First-principles data

tetragonal IrO<sub>2</sub> [P4<sub>2</sub>/mnm], N interstitial, N kicks out one O and occupies its site, NH<sub>3</sub> and H<sub>2</sub> partial pressures of 1 bar each, neglecting compound formation / r2SCAN+rVV10 on rescaled r2SCAN geometries (remark: not checked against measurements) / log10 of the solubility in N atoms per host atom (100 °C): -61.0 / log10 of the solubility in N atoms per host atom (400 °C): -33.3 / log10 of the solubility in N atoms per host atom (800 °C): -20.3